Rb$_4$KNaAs$_2$ (P$\bar{6}$m2, no. 187) was studied in LAK (remark: doubtful: it includes the strain energy of another functional's geometry), where its E$_{form}$ equals -0.4 eV atom⁻¹.
SrMg$_2$Rh$_2$ (I4/mmm, no. 139) was studied in DFT (r2SCAN), where its E$_{form}$ equals -0.3 eV atom⁻¹.
Within DFT (LDA), Li$_4$MgZnCd$_2$As$_4$ (I$\bar{4}$2m, no. 121) is found to have an E$_{form}$ of -0.6 eV atom⁻¹.
Fe$_3$Pt$_2$Pd (P4/mmm, no. 123) was studied in PET-OMat-S (machine-learned potential), where its E$_{form}$ equals -0.2 eV atom⁻¹.